1. β-InGaO3, under uniaxial strain of -0.5% in the [010] direction: DFT (PBEsol) calculated min. direct gap 1.685 eV; vs experimental value: unstrained InGaO3 (β-Ga2O3 type, C2/m): band gap = 3.3 eV (approximate)
2. Pd3Ag3Sn2 [Pmm2, #25], -2.4% (100) biaxial strain: DFT (PBEsol) (remark: doubtful) strain energy 12.35 meV/atom
3. BaSr2Hf3O9 [P-3m1]: MACE-MPA-0+D3(BJ) (machine-learned potential) (remark: without LO-TO splitting) highest Γ-point phonon frequency 811 1/cm
4. SrCaFeBiO6 [F-43m, #216]: DFT (PBEsol) (remark: not the ground state) magnetization M 0.29 μB per atom
5. LiRh3Ni2O8 [Cm, #8]: PBE+U formation energy from the elements -1.33 eV/atom
6. RuNi3 [Pmmn, #59], [001], [100] shear strain component = +3.38%: DFT (PBEsol) electronic density of states near the Fermi level (within about 0.2 eV) 1.812 states/eV per atom, strain energy 2.828 meV/atom, shearing stress 2.373 GPa
7. YPtBi [F-43m]: DFT (PBE) G_VRH 40.76 GPa, Young's modulus (Voigt–Reuss–Hill average) 106.0 GPa, C11 142.4 GPa, C12 61.48 GPa, C44 40.95 GPa, Voigt-Reuss-Hill Poisson ratio ν_VRH 0.300
8. Ga2PSb [P3m1, #156], cell parameters taken from In2PSb: DFT (PBEsol) C33 63.07 GPa, C44 23.89 GPa, Voigt-Reuss-Hill Poisson ratio ν_VRH 0.038, longitudinal sound velocity vl (polycrystalline) 3.642 km/s, polycrystalline transverse sound velocity 2.525 km/s, Debye temperature from elastic constants 262.1 K
9. InGa3Sb4 [Amm2, #38]: DFT (PBEsol) average volume per atom 30.1 Å³ per atom
10. WTaGeSi3 [P4mm, #99], [100], [001] shear strain component = +4.5%: PET-OMat-S (machine-learned potential) strain energy 14.67 meV/atom, shearing stress 7.130 GPa
11. W3Mo5N8 [P-3m1], -2% uniaxial strain along [1-100]: PET-OMat-S (machine-learned potential) strain energy 6.448 meV/atom, uniaxial normal stress (compression negative) -9.886 GPa
12. potassium chromate(VI) [Cmcm, #63]: HSEsol calculated min. direct gap 4.573 eV